Computed values

When monoclinic Se₂SnTe₂Zn₂ (P2, No. 3) is calculated with AM05, the volume is 28.2 Å³ per atom. We ran r2SCAN on tetragonal NiPtZnZr (I4̄m2, No. 119) and found that its formation energy is -0.65 eV per atom.